With vdW-DF-C09, we obtain for a neutral Au vacancy in AuAg3 in C2/m (36-atom cell) a density of states within about 0.4 eV of the Fermi level of 0.266 states/eV per atom. With TM, we obtain for CaZnGa3 in I-4m2 a density of states within about 0.2 eV of the Fermi level of 0.201 states/eV per atom. Calculations on a neutral In-site vacancy (site 8 of 8) in a sheet of ordered InSe0.75S0.25 (32-atom cell) with r²SCAN+rVV10 (remark: doubtful: the cells may differ in a second way, such as a distortion that only some of them made, so their differences needn't come from the stated change) yield a net spin moment of the cell of 1 μB and a largest spin moment on one atom of 0.206 μB. Calculations on Mo3B2 in P4/mbm, no. 127 with HSE06 yield a density of states within about 0.4 eV of the Fermi level of 0.404 states/eV per atom. Calculations on a neutral F-site vacancy (next to 1 Al and 1 Mg) in Na2MgAlF7 in Imma, no. 74 (44-atom cell) with optPBE-vdW yield a theoretical widest gap near the Fermi level of 5.019 eV and a theoretical gap between filled and empty levels of 1.000 eV. Calculations on an YIr2O6(11-20) slab in P-31m, no. 162 (10.4 Å film) with PBEsol (remark: not the ground state; doubtful: the cells may differ in a second way, such as a distortion that only some of them made, so their differences needn't come from the stated change) yield a largest spin moment on one atom of 0.000 μB. Calculations on CrNi3Mo4B4 in Aem2, no. 39 with PET-OMat-S (machine-learned potential) yield a shear modulus (Hill average) of 110.4 GPa, a Young's modulus (Hill average) of 289.7 GPa, a highest zone-centre vibration of the computed cell of 662.6 cm⁻¹, an energy of mixing from CrMoB and NiMoB in the P4/nbm structure of 27.09 meV/atom, a Poisson's ratio (Hill average) of 0.312 and a longitudinal speed of sound in a polycrystal of 6.890 km/s. Calculations on a free-standing 2D crystal of PbSnS2 in P2_1/c, no. 14 (2 layers) with r²SCAN+rVV10 yield a theoretical band gap of 1.6 eV. Measurements on bulk PbSnS2 (Pnma) find an optical gap of 1.05 eV. Calculations on a substitutional Ta impurity at the Mo site in ordered W0.875Mo0.125 in R-3m, no. 166 (1 in 4) with LAK yield a density of states within about 0.4 eV of the Fermi level of 0.388 states/eV per atom. With SevenNet-l3i5 (machine-learned potential), we obtain for a substitutional Sb impurity at the Hf site in Hf2TiSe4Te2 in C2/m, no. 12 (1 in 6) (remark: doubtful: it includes the strain energy of another functional's geometry) a substitution energy of 3.0 eV. Calculations on a substitutional Ag impurity at the Mg site in MgY4Ga3 in P4/mmm, no. 123 (1 in 4) with r2SCAN yield a density of states within about 0.4 eV of the Fermi level of 0.521 states/eV per atom. Calculations on TaW3 in Immm, no. 71 with HSE06 (remark: doubtful: it includes the strain energy of another functional's geometry) yield a formation energy of -0.1 eV/atom.